Calculated properties

| compound | space group | theory | result |
|---|---|---|---|
| trigonal SrCa2Cl6 | No. 162 | r2SCAN+rVV10 | hole mass (in the ab plane) 9.7 m_e; hole mass (along c) 1.2 m_e |
| monoclinic NaAm3Ti2Sb2O14 | No. 12 | r2SCAN | hole mass (at 17° from c) 4.2 m_e; hole mass (along b) 4.3 m_e; hole mass (at 17° from the normal to the bc plane) 7.6 m_e |
| trigonal cobalt(II) antimonate (CoSb2O6) | No. 150 | r2SCAN+U | hole mass (in the ab plane) 13 m_e; hole mass (along c) 12 m_e |
| monoclinic KAu(NO3)4 | No. 14 | r2SCAN | hole mass (at 14° from c) 33 m_e; hole mass (along b) 42 m_e |